Calculated properties

β-Si3N4(0001) with 6.0 F and 6.0 NH per nm², etch step (*N)2SiF2 + HF(g) + H2O(g) → (*N)SiF3 + *NH + H2O(g) (HF breaking the Si-N back bond, with H2O as the proton's relay; once the site has reacted with 1 HF; the site also has a dative bond to *NH2), 1.50 nm² cell
functional: HSE06-D3(BJ)//r²SCAN+rVV10
remark: one edge is a state of the slab's back
calculated energy gap E_g of the thin slab with its surface states prior to the reaction: 5.00 eV
E_HOMO − E_vac of the slab before reaction: -7.13 eV
energy of the lowest unoccupied state of the initial slab, referenced to vacuum: -2.13 eV
calculated band gap of the thin slab at the transition state, including surface states: 4.99 eV